Computed values

At the rVV10 level, PtGeSe2Te2 [P-1, no. 2] shows a theoretical density of 7.524 g/cc, a mean nearest-neighbor separation of 2.660 Å, an a of 6.758 Å, a b of 6.833 Å, a unit-cell parameter c of 7.879 Å and a mean Pt–neighbor distance (6 nearest neighbors) of 2.679 Å.

According to r2SCAN+rVV10, CoSb2 [I4/mcm] has a formation energy from the elements of 0.28 eV per atom. As measured, CoSb2 (P21/c) has a formation enthalpy of -13 kcal/mol (single crystal, 298 K).

At the r²SCAN level, Au2TiAl [Fm-3m] (on the lattice of Zr2TiAl) shows a softest optical mode frequency at q = 0 (negative if unstable) of 16.72 cm-1.

According to GGA-PBEsol, ordered Sn0.375Ge0.25Si0.375 [P3m1, no. 156] (under 2 GPa pressure) has a mean atomic volume of 24.9 Å3/atom.